DFT results

(101)-oriented Sc2Pt2In surface (P4/mbm), slab thickness = 12.1 Å; LDA (remark: doubtful); mean density of states in a window of roughly ±0.2 eV centred on E_F 0.697 states/eV per atom
Sr2MgZn (R3m); r²SCAN; mean density of states in a window of roughly ±0.2 eV centred on E_F 0.963 states/eV per atom; avg. Fermi velocity v_F 4.416 10⁵ m/s
(110)-oriented Ge5Te6 surface (C2/m), slab thickness = 17.5 Å; r²SCAN (remark: doubtful: the cells may differ in a second way, such as a distortion that only some of them made, so their differences needn't come from the stated change); mean density of states in a window of roughly ±0.2 eV centred on E_F 0.347 states/eV per atom
MgAl2B6, (10-10) surface slab, ~14 Å slab cut parallel to {11-20} of the hexagonal parent structure, with Sn occupying the outermost Al sites; SG4; mean density of states in a window of roughly ±0.2 eV centred on E_F 0.169 states/eV per atom
(11-20)-oriented MnPtGe surface (P-6m2), slab thickness = 10.6 Å; r²SCAN; mean density of states in a window of roughly ±0.2 eV centred on E_F 0.405 states/eV per atom; spin polarisation near the Fermi level -19.12 %; largest local spin magnetic moment μ_spin 4.103 μ_B
(11-20)-oriented Zr4CN3 surface (P-3m1), slab thickness = 4.8 Å; r²SCAN; mean density of states in a window of roughly ±0.2 eV centred on E_F 0.634 states/eV per atom
MnNi5, (10-10) film, about 7 Å thick ({11-20} on the underlying hexagonal axes); r²SCAN; mean density of states in a window of roughly ±0.2 eV centred on E_F 0.899 states/eV per atom; spin polarisation near the Fermi level -56.27 %; largest local spin magnetic moment μ_spin 3.586 μ_B
(100)-oriented LaRuIrP2 surface (P4/nmm), slab thickness = 4.2 Å; r²SCAN (remark: doubtful); mean density of states in a window of roughly ±0.2 eV centred on E_F 0.686 states/eV per atom
(100)-oriented SrRh2SiAs surface (I4mm), slab thickness = 8.2 Å; PBEsol; mean density of states in a window of roughly ±0.2 eV centred on E_F 0.572 states/eV per atom
(001)-oriented Sc2CuSe surface (Cmcm), slab thickness = 11.6 Å; r²SCAN; mean density of states in a window of roughly ±0.2 eV centred on E_F 0.547 states/eV per atom
(010)-oriented UReB4 surface (Cmmm), slab thickness = 4.6 Å; LDA+SOC; mean density of states in a window of roughly ±0.2 eV centred on E_F 1.007 states/eV per atom
Ca2Pd6As3 (P-62m), (10-10) surface, 12.6 Å film; HSEsol; mean density of states in a window of roughly ±0.2 eV centred on E_F 0.180 states/eV per atom